Calculated properties

With PET-OMat-S (machine-learned potential), we obtain for B8NAs4Sb3 (P3m1) a ΔHf of 0.36 eV/atom. With PBEsol, we obtain for AgNiSbCl (R3m) a cell volume per atom of 19.4 Å3/atom. Calculations on In2AlP2As (P3m1) with PET-OMAD-S (machine-learned potential) yield an elastic stiffness c44 of 25.96 GPa. Calculations on MnP-type iron(III) phosphide (+3.38% shear deformation between [010] and [001]) with r2SCAN yield a magnetization M of 0.00 μB per atom. With LDA, we obtain for intermetallic Fe3Co4 (R-3m) a density of states within about 0.2 eV of the Fermi energy of 1.564 states/eV per atom. Calculations on a two-dimensional structure of W2MoReSeS7 with PBE yield a magnetization M of 0.07 μB per atom. With PBE, we obtain for MgBe2P2 (magnesium beryllium phosphide) (P-3m1) (uniaxial strain ε = -2.4% along [11-20]) a min. optical phonon freq. at Γ (imag. as negative) of 159.5 1/cm, a mean high-frequency relative permittivity of 9.641 and a long-wavelength index of refraction (isotropic average) of 3.105. Calculations on intermetallic TaNbW2 (C2/c) with revTPSS (remark: doubtful: it includes the strain energy of another functional's geometry) yield a ΔHf of -0.03 eV/atom.